{"compound": "Bi3Br4S4Sb", "space_group": "P1", "method": "HSE06+D3(BJ)", "formation energy from the elements [eV/atom]": -0.71}
{"compound": "KO2Rb", "space_group": "Imm2", "method": "PBEsol", "formation energy from the elements [eV/atom]": -1.10}
{"compound": "Ca2PdSe", "space_group": "R-3m", "method": "vdW-DF2", "formation energy from the elements [eV/atom]": -1.53}
{"compound": "MgO2Sr", "space_group": "P4/nmm", "method": "HSE06", "formation energy from the elements [eV/atom]": -2.72}
{"compound": "Hf3Sn4V4Zr", "space_group": "Amm2", "method": "r2SCAN", "formation energy from the elements [eV/atom]": -0.26}
{"compound": "Au3BaGa2", "space_group": "P6/mmm", "method": "BEEF-vdW", "formation energy from the elements [eV/atom]": -0.46}
{"compound": "Mo4Ru3W", "space_group": "I4/mmm", "method": "PBEsol", "formation energy from the elements [eV/atom]": 0.25}
{"compound": "MgNSc2", "space_group": "R-3m", "method": "optB86b-vdW", "formation energy from the elements [eV/atom]": -1.09}